When CO adsorbed on α-cristobalite SiO2(101) with a mixed termination of 2.4 trimethylsiloxy and 2.4 OH nm⁻² (coverage 0.61 per nm², intact) is calculated with HSE06-D3//r2SCAN+rVV10 (remark: not checked against measurements; one of several forms of this termination), the energy of adsorption, negative when adsorption is favorable is -0.29 eV.